## glassy Ge<sub>49</sub>Sb<sub>7</sub>Se<sub>31</sub>S<sub>13</sub>
r2SCAN with HSE06's shift results
remark: a learned potential made the glass
refractive index at 1550 nm: 3.692

## glassy Sb<sub>41</sub>Te<sub>19</sub>S<sub>40</sub>
r2SCAN with HSE06's shift results
remark: a learned potential made the glass
refractive index at 1550 nm: 3.532

## glassy As<sub>25</sub>Sb<sub>25</sub>Se<sub>50</sub>
r2SCAN with HSE06's shift results
remark: a learned potential made the glass
refractive index at 1550 nm: 3.381

## amorphous Sb29Ge11Se45Te15
r2SCAN with HSE06's shift results
remark: a learned potential made the glass
refractive index at 1550 nm: 3.398

## amorphous Sb35As20Sn15Se30
r2SCAN with HSE06's shift results
remark: a learned potential made the glass
refractive index at 1550 nm: 4.936

## glassy As<sub>40</sub>Te<sub>48</sub>Se<sub>12</sub>
r2SCAN with HSE06's shift results
remark: a learned potential made the glass
refractive index at 1550 nm: 4.350

## amorphous As5Se63Te32
r2SCAN with HSE06's shift results
remark: a learned potential made the glass
refractive index at 1550 nm: 3.862

## glassy Ge<sub>10</sub>Si<sub>20</sub>Te<sub>40</sub>S<sub>30</sub>
r2SCAN with HSE06's shift results
remark: a learned potential made the glass
refractive index at 1550 nm: 2.904

## glassy Ge<sub>16</sub>Sb<sub>45</sub>S<sub>39</sub>
r2SCAN with HSE06's shift results
remark: a learned potential made the glass
refractive index at 1550 nm: 4.276

## glassy As<sub>15</sub>Sb<sub>35</sub>Se<sub>45</sub>S<sub>5</sub>
r2SCAN with HSE06's shift results
remark: a learned potential made the glass
refractive index at 1550 nm: 3.577

## glassy Ge<sub>5</sub>P<sub>15</sub>Te<sub>47</sub>S<sub>33</sub>
r2SCAN with HSE06's shift results
remark: a learned potential made the glass
refractive index at 1550 nm: 3.809

## glassy Ga<sub>28</sub>As<sub>22</sub>Sb<sub>5</sub>Se<sub>45</sub>
r2SCAN with HSE06's shift results
remark: a learned potential made the glass
refractive index at 1550 nm: 2.974

## glassy As<sub>10</sub>Sb<sub>45</sub>Se<sub>45</sub>
r2SCAN with HSE06's shift results
remark: a learned potential made the glass
refractive index at 1550 nm: 3.905

## glassy As<sub>18</sub>Te<sub>57</sub>Se<sub>13</sub>S<sub>12</sub>
r2SCAN with HSE06's shift results
remark: a learned potential made the glass
refractive index at 1550 nm: 4.323

## amorphous Ge11Se50Te39
r2SCAN with HSE06's shift results
remark: a learned potential made the glass
refractive index at 1550 nm: 3.683

## amorphous Ge43Te50Se7
r2SCAN with HSE06's shift results
remark: a learned potential made the glass
refractive index at 1550 nm: 4.733